DFT results

formula  symmetry  theory  net spin moment [μB/atom]
Sr₂BiI  R3̄m  r2SCAN+rVV10  0.0
BaAg₂Sn₂  I4/mmm  r²SCAN  0.0